DFT results

* zinc-blende InSb (F-43m), (110) surface, 9.2 Å film: PET-MAD-S 1.6 (machine-learned potential) surface formation energy 0.46 J/m2
* (110) CdTe surface, 11.4 Å film: r²SCAN (remark: doubtful: it includes the strain energy of another functional's geometry) surface formation energy 0.27 J/m2
* (110) CuAu-type NaBi surface, 12.2 Å film: optB88-vdW surface formation energy 0.40 J/m2
* Hg5Se2Te3 (R3m), (11-20) surface, 9.2 Å film: PET-MAD-S 1.6 (machine-learned potential) surface formation energy 0.17 J/m2
* rutile MgF2 (P42/mnm), (001) surface, 13.7 Å film: PBE (remark: doubtful: it includes the strain energy of another functional's geometry) surface formation energy 0.93 J/m2
* CoFe (Pm-3m), (110) surface, 3.9 Å film: MEAM (force field) surface formation energy 2.38 J/m2
* (110) anatase-type ZrO₂ surface, 7.1 Å film: rigid-ion Morse (force field) surface formation energy 2.67 J/m2; vs experiment: ZrO2 (amorphous): mean surface energy = 0.7 J/m² (surface enthalpy, derived from experimental data)
* Au3AgIn (P3m1), (11-20) surface, 9.2 Å film: PBE+D4 (remark: doubtful: it includes the strain energy of another functional's geometry) surface formation energy 1.00 J/m2
* (110) tetragonal PdNiGaAl surface (P4mm, tetragonal), 4.2 Å film: PBEsol surface formation energy 1.44 J/m2
* (111) fcc Co surface, 12.2 Å film: revPBE (remark: doubtful: it includes the strain energy of another functional's geometry) surface formation energy 1.91 J/m2; vs experiment: Co (Fm-3m): mean surface energy = 2.282 J/m² (high temperature, near melting point)
* (11-20) rhombohedral MgSnN₂ surface (R3m, rhombohedral), 5.1 Å film: r2SCAN+D3(BJ) (remark: doubtful: it includes the strain energy of another functional's geometry) surface formation energy 1.77 J/m2
* (11-20) rhombohedral Al₂PAs surface (R3m, rhombohedral), 7.9 Å film: r2SCAN+D4 (remark: doubtful: it includes the strain energy of another functional's geometry) surface formation energy 1.03 J/m2